{"formula": "a-Sb25Se75", "xc": "r2SCAN+rVV10", "remark": "a learned potential made the glass", "harmonic heat capacity (500 K) [J/(g K)]": 0.274, "harmonic heat capacity (600 K) [J/(g K)]": 0.276}
{"formula": "a-(PbO)0.548(Bi2O3)0.183(Al2O3)0.091(SiO2)0.178", "xc": "r2SCAN+rVV10", "remark": "a learned potential made the glass; this method failed its lab check; its conductivities tend to be low", "Allen-Feldman thermal conductivity at 300 K [W/(m K)]": 0.392, "thermal diffusivity at 300 K [mm²/s]": 0.210}
{"formula": "a-In40O60", "case": "S_O, mean of the individual site values", "xc": "hybrid DFT (HSE06)", "remark": "this method missed its lab check; a learned potential made the glass; often inside a band", "vertical level above valence band (charge +1 to +2) [eV]": -0.16, "vertical level below conduction band (charge +1 to +2) [eV]": 2.28, "vertical level above valence band (charge +1 to 0) [eV]": 2.37, "vertical level below conduction band (charge +1 to 0) [eV]": -0.25}
{"formula": "amorphous Ga2O3", "case": "In on Ga's site, mean over sites", "xc": "hybrid DFT (HSE06)", "remark": "this method failed its lab check; a learned potential made the glass; the carrier often lies away from the defect", "transition level above valence band (+1/0) [eV]": 0.66, "transition level below conduction band (+1/0) [eV]": 3.09}
{"formula": "amorphous Hf51Al49 oxynitride with 34% N", "xc": "r2SCAN+rVV10", "remark": "a learned potential made the glass", "harmonic heat capacity (100 K) [J/(g K)]": 0.127, "harmonic heat capacity (150 K) [J/(g K)]": 0.199, "harmonic heat capacity (200 K) [J/(g K)]": 0.259, "harmonic heat capacity (250 K) [J/(g K)]": 0.308, "harmonic heat capacity (300 K) [J/(g K)]": 0.345, "harmonic heat capacity (400 K) [J/(g K)]": 0.395}
{"formula": "a-Si68N24O8 (density 2.502 g/cm³)", "xc": "r2SCAN+rVV10", "remark": "a learned potential made the glass", "harmonic heat capacity (100 K) [J/(g K)]": 0.248, "harmonic heat capacity (150 K) [J/(g K)]": 0.414, "harmonic heat capacity (200 K) [J/(g K)]": 0.546, "harmonic heat capacity (250 K) [J/(g K)]": 0.648, "harmonic heat capacity (300 K) [J/(g K)]": 0.726, "harmonic heat capacity (400 K) [J/(g K)]": 0.832}
{"formula": "a-Y2O3-ZrO2-HfO2 (molar ratio 27.4:54.8:17.8)", "xc": "r2SCAN+rVV10", "remark": "a learned potential made the glass; this method failed its lab check; its conductivities tend to be low", "Allen-Feldman thermal conductivity (100 K) [W/(m K)]": 0.477, "Allen-Feldman thermal conductivity (150 K) [W/(m K)]": 0.668, "Allen-Feldman thermal conductivity (200 K) [W/(m K)]": 0.801, "Allen-Feldman thermal conductivity (250 K) [W/(m K)]": 0.892, "Allen-Feldman thermal conductivity (400 K) [W/(m K)]": 1.03, "Allen-Feldman thermal conductivity (500 K) [W/(m K)]": 1.07}
{"formula": "a-Si0.51Al0.49O1.09N0.44", "xc": "DFT (r2SCAN)", "remark": "a learned potential made the glass", "static dielectric constant": 7.223}